Within r2SCAN meta-GGA, Ti at the Σ9 (221)[1-10] symmetric tilt grain boundary in fcc Ir (on Ir sites, solute coverage 1.13 atoms/nm²) is found to have a shortest Ti-Ir distance of 2.62 Å, a Bader charge of the Ti solute of 1.63 e and an expansion normal to the boundary, relative to the clean one of 0.00 Å.